Computed values

1. Ag₄O₃ in #141: r²SCAN+D3(BJ)-ATM density of states within about 0.4 eV of the Fermi energy 0.417 states/eV per atom
2. Ir₃Si₂ in #12: LDA density of states within about 0.4 eV of the Fermi energy 0.228 states/eV per atom